Calculated properties

We ran PBEsol on Cu₂AlTlSe₄ (copper aluminum thallium selenide) (I4̄, no. 82) (remark: without LO-TO splitting) and found that its highest zone-center phonon is 332 cm⁻¹.
When AlSe (aluminum selenide) (Pnnm, no. 58) is calculated with r2SCAN (remark: without LO-TO splitting), the highest zone-center phonon is 440 cm⁻¹.
When HfIr (P4/mmm) (on the lattice of NbIr) is calculated with HSE12s (remark: without LO-TO splitting), the highest zone-center phonon is 166 cm⁻¹.
We ran r2SCAN on InGa₄AlSb₆ (indium gallium aluminum antimonide) (P3m1, no. 156) (remark: without LO-TO splitting) and found that its highest zone-center phonon is 323 cm⁻¹.